First-principles data

Within HSE06 on HSE06+D3(BJ) geometries, a Mo atom (bonded to 5 S at 2.36 to 2.39 Å; 2.4 Å from the defect's centre; 3.0 Å into the monolayer MoS2 from the other interface) at an S vacancy (charge 0; 1.5 Å into the monolayer MoS2 from the interface) in a stack of amorphous HfO2 on monolayer MoS2 (remark: one small model of the interface) is found to have a ground-state IAO charge of Mo of 0.37 e.